Task: estimate the DD-RSH-CAM result for substitutional zirconium on the yttrium site in orthorhombic YMgAlSe4 [No. 74].
Answer: transition level above valence band (+1/0) 1.60 eV and transition level below conduction band (+1/0) 0.15 eV

Task: estimate the r2SCAN with HSE06 band edges result for Si on S's site in olivine-type Mg2SiS4 [Pnma] (site 8d at 0.17 0.52 0.25) (remark: further charges may be stable).
Answer: transition level above valence band (+4/+2) 0.60 eV, transition level below conduction band (+4/+2) 3.43 eV, transition level above valence band (+2/+1) 1.52 eV, transition level below conduction band (+2/+1) 2.51 eV, transition level above valence band (+1/0) 2.04 eV and transition level below conduction band (+1/0) 1.99 eV